Simulation summary

* InAlN2 (space group Cm), +3.6% uniaxial strain along [010]: LAK electron effective mass m* 0.21 m_e
* K2CoI4 (space group P21/m, #11): DFT (PBEsol) (remark: doubtful) electron effective mass m* 2.41 m_e
* ordered AlAs0.5Sb0.5 (space group R3m, #160): PBEsol+D3(BJ) electron effective mass m* 0.11 m_e
* NaAlTe2 (space group I4/mcm, #140), pressure: 1 GPa: DFT (PBEsol) electron effective mass m* 0.27 m_e
* LaScO3 (space group Pmm2, #25): DFT (PBE) electron effective mass m* 0.67 m_e
* Pb2HfTiO6 (space group P4mm, #99): SCAN (remark: doubtful) electron effective mass m* 1.04 m_e
* SnGeSeTe (space group Pm, #6), strained +3.6% in shear between [100] and [010]: rev-vdW-DF2 (remark: doubtful: two programs disagree under rev-vdW-DF2) electron effective mass m* 0.22 m_e
* Mg3Zn3S5Se (space group P3m1), -2.25% uniaxial strain along [11-20]: DFT (LDA) electron effective mass m* 0.19 m_e
* LaTaO4 (space group Cmc21), +2.4% shear strain between [100] and [010]: DFT (PBE) (remark: doubtful) electron effective mass m* 1.19 m_e
* lithium niobate-type ZnGeO3: DFT (PBEsol) electron effective mass m* 0.22 m_e
* NaInCl4 (space group R-3m, #166): RPBE electron effective mass m* 0.54 m_e
* NaLaTi2O6 (space group Pmm2, #25): DFT (LDA) (remark: doubtful) electron effective mass m* 0.58 m_e
* AlBN2 (space group P-6m2, #187): LDA (VWN) electron effective mass m* 0.81 m_e
* YSc6InN8 (space group C2/m), at 12 GPa: DFT (LDA) (remark: doubtful: the gap is so narrow that the bands may be inverted) electron effective mass m* 0.23 m_e
* Sc3InN4 (space group R-3m), +0.8% biaxial strain in the (0001) plane: DFT (PBE) electron effective mass m* 0.44 m_e
* Bi2S3, sheet, +6% uniaxial strain along a shortest lattice vector, other dimensions held: PBE+D3 electron effective mass m* 0.15 m_e
* Pb2ZrTiO6 (space group I4/m): LDA+U electron effective mass m* 0.28 m_e
* emplectite CuBiS2, biaxial ε∥ = +2.4%, (001) plane: DFT (PBE) electron effective mass m* 0.37 m_e
* Hf2TiSnO8 (space group Immm, #71), [010] axis strained uniaxially by -0.75%: DFT (PBEsol) electron effective mass m* 0.77 m_e
* Tl3NbS2Se2 (space group Fmm2, #42): DFT (PBEsol) electron effective mass m* 0.71 m_e
* Al3As2Sb (space group P3m1, #156), biaxial ε∥ = +1%, (0001) plane: DFT (PBEsol) (remark: doubtful: the gap is so narrow that the bands may be inverted) electron effective mass m* 0.19 m_e
* ordered WSe0.75Te1.25 (space group P3m1, #156): DFT (LDA) electron effective mass m* 0.48 m_e
* Sn2Ge2P2IBr, sheet, +1.5% biaxial strain in its plane: DFT (PBEsol) (remark: doubtful) electron effective mass m* 0.35 m_e
* BiSbO4 (space group Cmmm), on the lattice of BiVO4: mBJ electron effective mass m* 0.61 m_e
* Sc2InAl3Mg3O12 (space group Cm, #8), +1.5% biaxial strain in (001), no Poisson relaxation: DFT (r2SCAN) electron effective mass m* 0.42 m_e
* In3GaSe4, sheet, +2.4% uniaxial strain in its plane, at right angles to a shortest lattice vector: DFT (PBE) electron effective mass m* 0.17 m_e
* Zr3Ge3N8 (space group R3, #146): DFT (PBE) electron effective mass m* 0.37 m_e
* CdSnO2 (space group P4mm, #99): PBEsol+D3 electron effective mass m* 0.35 m_e
* ordered W0.5Mo0.5Se2 (space group P-6m2, #187), biaxial ε∥ = +1.5%, (0001) plane: PBE+D3(BJ) electron effective mass m* 0.54 m_e
* Mg4NPCl2 (space group I-4m2, #119): DFT (PBEsol) electron effective mass m* 0.23 m_e
* ordered WS1.75Te0.25 (space group P3m1, #156): GFN1-xTB (tight binding) electron effective mass m* 0.93 m_e
* MgO (space group P42/mnm, #136), [001] axis strained uniaxially by +1%: DFT (PBEsol) electron effective mass m* 0.35 m_e